DFT results

TaWS4 (space group P-6m2), V substituting for Ta, 1 in 4; rev-vdW-DF2; near-Fermi-level density of states (DOS, window half-width ≈ 0.4 eV): 0.348 states/eV per atom; spin polarisation near the Fermi level: -1.78 %; net spin magnetisation per cell: 0.913 μB; largest atomic spin magnetic moment: 0.547 μB